{"formula": "bare a-HfO2 slab", "case": "reaction Hf* + Htfac(g) → Hf(tfac)* + H* (on O) (tfac = trifluoroacetylacetonate) at a top Hf atom (originally bonded to 5 O), 1.19 nm² surface cell", "xc": "RPBE//r2SCAN+rVV10", "remark": "not checked against measurements; one patch of a glass that a learned potential made", "ligand uptake energy (negative = exothermic) [eV]": -1.54}
{"formula": "ZnF2 surface with (110) orientation", "case": "reaction Zn* + F* + SiCl4(g) → ZnCl* + SiFCl3(g) at a top Zn atom (originally bonded to 5 F), 1.65 nm² surface cell", "xc": "HSE06-D3(BJ)//r2SCAN+rVV10", "remark": "not checked against measurements", "ligand uptake energy (negative = exothermic) [eV]": -0.74}
{"formula": "HfF4 surface with (100) orientation", "case": "reaction Hf(C2H5)3* + F* + Zn(C2H5)2(g) → Hf(C2H5)4* + ZnF(C2H5)(g) at a top Hf atom (originally bonded to 6 F), 1.52 nm² surface cell", "xc": "ωB97M-V//r2SCAN+rVV10", "remark": "not checked against measurements", "ligand uptake energy (negative = exothermic) [eV]": 3.21}
{"formula": "β-ZrF4(100) surface", "case": "reaction Zr* + F* + Si(CH3)3(OCH3)(g) → Zr(OCH3)* + SiF(CH3)3(g) at a top Zr atom (originally bonded to 6 F), 1.54 nm² surface cell", "xc": "HSE06-D3(BJ)//r2SCAN+rVV10", "remark": "not checked against measurements", "ligand uptake energy (negative = exothermic) [eV]": -0.61}
{"formula": "five-coordinate site of GaF3(01-12)", "case": "reaction Ga(acac)2* + F* + Sn(acac)2(g) → Ga(acac)3* + SnF(acac)(g) at a top Ga atom (originally bonded to 5 F), 2.01 nm² surface cell", "xc": "rev-vdW-DF2//r2SCAN+rVV10", "remark": "not checked against measurements; a state may be metastable", "ligand uptake energy (negative = exothermic) [eV]": 0.67}
{"formula": "fluorinated (111) surface of cubic bixbyite In2O3, 3.4 F atoms/nm²", "case": "reaction In(hfac)2* + F* + Hhfac(g) → In(hfac)3* + HF(g) at a top In atom (originally bonded to 3 O and 3 F), 1.78 nm² surface cell", "xc": "HSE06-D3(BJ)//r2SCAN+rVV10", "remark": "not checked against measurements; a state may be metastable", "ligand uptake energy (negative = exothermic) [eV]": 1.01}
{"formula": "glassy AlF3", "case": "reaction Al(acac)2* + F* + Hacac(g) → Al(acac)3* + HF(g) at a top Al atom (originally bonded to 5 F), 1.39 nm² surface cell", "xc": "ωB97M-V//r2SCAN+rVV10", "remark": "not checked against measurements; a state may be metastable; crowded by its periodic images; one site of one small amorphous model", "ligand uptake energy (negative = exothermic) [eV]": 0.68}
{"formula": "fluorinated beta-Ga2O3(010), 11.6 F/nm²", "case": "reaction Ga(OCH3)* + F* + CH3OH(g) → Ga(OCH3)2* + HF(g) at a top Ga atom (originally bonded to 3 F and 2 O), 1.37 nm² surface cell", "xc": "HSE06-D3(BJ)//r2SCAN+rVV10", "remark": "not checked against measurements; the surface is metastable, as it has a lower form", "ligand uptake energy (negative = exothermic) [eV]": -0.11}
{"formula": "fluorinated α-Al2O3(0001), θ(F) = 10.2 nm⁻²", "case": "reaction Al(C2H5)* + F* + C2H6(g) → Al(C2H5)2* + HF(g) at a top Al atom (originally bonded to 3 F and 3 O), on a reconstructed surface, cell area 1.37 nm²", "xc": "r2SCAN+rVV10", "remark": "not checked against measurements; a state may be metastable; the starting site has a lower form; the surface has many rebuilt forms, and lower ones may exist", "ligand uptake energy (negative = exothermic) [eV]": 3.07}
{"formula": "Cu2O (111) surface, no adsorbates", "case": "reaction Cu* + Hhfac(g) → Cu(hfac)* + H* (on O) at a top Cu atom (originally bonded to 1 O), 1.24 nm² surface cell", "xc": "HSE06-D3(BJ)//r2SCAN+rVV10", "remark": "not checked against measurements", "ligand uptake energy (negative = exothermic) [eV]": -1.58}
{"formula": "InF3 surface with (01-12) orientation", "case": "reaction In(Me2amd)* + F* + H(Me2amd)(g) → In(Me2amd)2* + HF(g) (Me2amd = N,N'-dimethylacetamidinate) at a top In atom (originally bonded to 6 F), 1.17 nm² surface cell", "xc": "RPBE//r2SCAN+rVV10", "remark": "not checked against measurements; a state may be metastable", "ligand uptake energy (negative = exothermic) [eV]": 2.06}
{"formula": "(110)-oriented rutile SnO2 with a bare surface", "case": "reaction Sn(OCH3)3* + CH3OH(g) → Sn(OCH3)4* + H* (on O) at a top Sn atom (originally bonded to 5 O), 1.29 nm² surface cell", "xc": "rev-vdW-DF2//r2SCAN+rVV10", "remark": "not checked against measurements; a state may be metastable; sensitive to the slab's thickness", "ligand uptake energy (negative = exothermic) [eV]": -0.59}
{"formula": "MgO (100) surface, no adsorbates", "case": "reaction Mg(OCH3)* + CH3OH(g) → Mg(OCH3)2* + H* (on O) at a top Mg atom (originally bonded to 5 O), 1.41 nm² surface cell", "xc": "ωB97M-V//r2SCAN+rVV10", "remark": "not checked against measurements; a state may be metastable", "ligand uptake energy (negative = exothermic) [eV]": -1.43}
{"formula": "AlN(0001), with three F for every four top Al atoms", "case": "reaction Al* + F* + Hhfac(g) → Al(hfac)* + HF(g) at a top Al atom (originally bonded to 3 N and 3 F), 1.33 nm² surface cell", "xc": "HSE06-D3(BJ)//r2SCAN+rVV10", "remark": "not checked against measurements; the polar slab has an unscreened field", "ligand uptake energy (negative = exothermic) [eV]": -1.81}
{"formula": "glassy HfF4", "case": "reaction Hf* + pyridine(g) → Hf(py)* (py = pyridine) at a top Hf atom (originally bonded to 6 F), 1.39 nm² surface cell", "xc": "r2SCAN+rVV10", "remark": "not checked against measurements; one site of one small amorphous model", "ligand uptake energy (negative = exothermic) [eV]": -1.85}
{"formula": "amorphous SiO2 containing 1.4 free OH per nm²", "case": "reaction Si* + CH3OH(g) → Si(OCH3)* + H* (on O) at a top Si atom (originally bonded to 4 O), 1.45 nm² surface cell", "xc": "HSE06-D3(BJ)//r2SCAN+rVV10", "remark": "not checked against measurements; one patch of a glass that a learned potential made; the site is in a strained three-membered ring; the surface is metastable, as it has a lower form", "ligand uptake energy (negative = exothermic) [eV]": -1.90}
{"formula": "NiCl2(10-14) surface with one added formula unit of NiCl2", "case": "reaction Ni* + Cl* + Hacac(g) → Ni(acac)* + HCl(g) at the added Ni atom (originally bonded to 4 Cl), 1.44 nm² surface cell", "xc": "HSE06-D3(BJ)//r2SCAN+rVV10", "remark": "not checked against measurements", "ligand uptake energy (negative = exothermic) [eV]": -0.64}
{"formula": "sixfold-coordinated site on ScF3(100)", "case": "reaction Sc(CH3)* + F* + Al(CH3)3(g) → Sc(CH3)2* + AlF(CH3)2(g) at a top Sc atom (originally bonded to 6 F), 1.62 nm² surface cell", "xc": "rev-vdW-DF2//r2SCAN+rVV10", "remark": "not checked against measurements", "ligand uptake energy (negative = exothermic) [eV]": 0.86}
{"formula": "fluorinated monoclinic ZrO2(-111), with 18.0 F per nm²", "case": "reaction Zr(OCH3)3* + F* + Si(CH3)3(OCH3)(g) → Zr(OCH3)4* + SiF(CH3)3(g) at a top Zr atom (originally bonded to already come out onto the surface, 6.4 Å from its site, and has 6 F), in a rebuilt form of the surface, 1.33 nm² cell", "xc": "r2SCAN+rVV10", "remark": "not checked against measurements; includes a rearrangement of the surface; the surface has many rebuilt forms, and lower ones may exist; the surface is metastable, as it has a lower form", "ligand uptake energy (negative = exothermic) [eV]": -0.20}
{"formula": "Co(0001) with one atom added on the surface", "case": "reaction CoCl2* + TMEDA(g) → CoCl2(TMEDA)* (TMEDA = tetramethylethylenediamine) at the added Co atom (originally bonded to 3 Co), 1.31 nm² surface cell", "xc": "rev-vdW-DF2//r2SCAN+rVV10", "remark": "not checked against measurements; a ligand lies nearer to the terrace than to the adatom; a state may be metastable", "ligand uptake energy (negative = exothermic) [eV]": -1.97}
{"formula": "bare hexagonal La2O3(0001)", "case": "reaction LaCl3(PMe3)* + PMe3(g) → LaCl3(PMe3)2* at a top La atom (originally bonded to 6 O), 1.20 nm² cell", "xc": "r2SCAN+rVV10", "remark": "not checked against measurements; a state may be metastable; the last uptake includes an O atom's return to its site", "ligand uptake energy (negative = exothermic) [eV]": -0.53}
{"formula": "fluorinated ZnO(10-10) in the wurtzite structure, 11.9×10¹⁴ F/cm²", "case": "reaction Zn* + F* + NH3(g) → Zn(NH2)* + HF(g) at a top Zn atom (originally bonded to 4 F and 1 O), 1.34 nm² surface cell", "xc": "r2SCAN+rVV10", "remark": "not checked against measurements; the surface is metastable, as it has a lower form", "ligand uptake energy (negative = exothermic) [eV]": 0.00}
{"formula": "bare anatase TiO2(101)", "case": "reaction Ti(hfac)3* + Hhfac(g) → Ti(hfac)4* + H* (on O) at a top Ti atom (originally bonded to 5 O), 1.55 nm² cell", "xc": "r2SCAN+rVV10", "remark": "not checked against measurements; a state may be metastable; crowded by its periodic images", "ligand uptake energy (negative = exothermic) [eV]": -0.38}
{"formula": "LiF(100)", "case": "reaction Li* + CO(g) → Li(CO)* at a top Li atom (originally bonded to 5 F), 1.18 nm² cell", "xc": "RPBE//r2SCAN+rVV10", "remark": "not checked against measurements", "ligand uptake energy (negative = exothermic) [eV]": 0.07}
{"formula": "glassy HfOF2", "case": "reaction Hf(CH3)3* + F* + Al(CH3)3(g) → Hf(CH3)4* + AlF(CH3)2(g) at a top Hf atom (originally bonded to 6 F), 1.39 nm² surface cell", "xc": "RPBE//r2SCAN+rVV10", "remark": "not checked against measurements; one site of one small amorphous model", "ligand uptake energy (negative = exothermic) [eV]": 0.94}
{"formula": "CuCl2(001)", "case": "reaction Cu(dmae)* + Cl* + Hdmae(g) → Cu(dmae)2* + HCl(g) (dmae = 2-dimethylaminoethoxide) at a top Cu atom (originally bonded to 4 Cl), 1.67 nm² cell", "xc": "r2SCAN+rVV10", "remark": "not checked against measurements; a ligand is more a radical than an anion; a lower magnetic state may exist; a state may be metastable; its electronic state is in doubt", "ligand uptake energy (negative = exothermic) [eV]": 0.71}
{"formula": "GaN(0001), with three F for every four top Ga atoms", "case": "reaction GaCl2* + F* + HCl(g) → GaCl3* + HF(g) at a top Ga atom (originally bonded to 3 N and 3 F), 1.40 nm² cell", "xc": "rev-vdW-DF2//r2SCAN+rVV10", "remark": "not checked against measurements; a state may be metastable; the polar slab has an unscreened field", "ligand uptake energy (negative = exothermic) [eV]": -0.35}